{"formula": "OH⁻-mediated Si–N bond breaking in the SiF3-NHSiH3 cluster model of silicon nitride in water", "case": "2 further explicit waters, etchant at 1 mol/L, associative path", "xc": "LC-ωPBE-D3(BJ)/SMD//B3LYP-D4", "remark": "this method missed its lab check", "free energy of the pre-reaction complex with respect to the isolated reactants at 25 °C [kJ mol⁻¹]": 2.5, "free energy of TS1 (Si–O formation with H transfer) relative to the isolated reactants at 25 °C [kJ mol⁻¹]": 25.1, "G(first intermediate, adduct) − G(separated reactants) at 25 °C [kJ mol⁻¹]": -83.5, "Gibbs energy ΔG of transition state 2 (transfer of hydrogen) relative to the infinitely separated reactants at 25 °C [kJ mol⁻¹]": -25.7, "relative free energy at 25 °C of the adduct formed as the second intermediate, with the sum of the isolated reactants set to zero [kJ mol⁻¹]": -27.5, "G_rel of the product complex (25 °C, reference: infinitely separated reactants) [kJ mol⁻¹]": -102.8}